First-principles data

As1 Cu2 Fe1 O6 (P1, #1) by r²SCAN+U -> largest spin moment within a sphere 3.91 μB
I2 Ni1 O6 (P2₁, #4) by r²SCAN -> largest spin moment within a sphere 1.65 μB, best other order less best altermagnet -1.5 meV per magnetic atom
Nb6Mn5Fe (Immm) by r²SCAN -> largest spin moment within a sphere 1.79 μB
Cs4KAg3F12 (I4/mmm) by r²SCAN -> largest spin moment within a sphere 0.86 μB
calcium vanadium germanide CaVGe₃ (P6₃/mmc, #194) by r²SCAN -> largest spin moment within a sphere 0.50 μB, best other order less best altermagnet -1.6 meV per magnetic atom
CmCl₃ (P6₃/m, #176) by r²SCAN -> largest spin moment within a sphere 6.77 μB
RbPuSe4 (P4/nbm) by r²SCAN+rVV10 -> largest spin moment within a sphere 4.82 μB
Ba₂Ga intermetallic (Pnma, #62) by r²SCAN -> largest spin moment within a sphere 0.19 μB
Ca3FeN3 (Cmcm) by r²SCAN -> largest spin moment within a sphere 2.17 μB
lithium iron fluoride Li₂FeF₆ (P4₂/mnm, #136) by r²SCAN+U -> largest spin moment within a sphere 3.32 μB, best other order less best altermagnet -3.2 meV per magnetic atom
TiCu₆Zn₆ intermetallic (Immm, #71) by r²SCAN -> largest spin moment within a sphere 1.13 μB
thallium calcium nickel fluoride Tl₃CaNi₂F₉ (P3̄m1, #164) by r²SCAN+U -> largest spin moment within a sphere 1.75 μB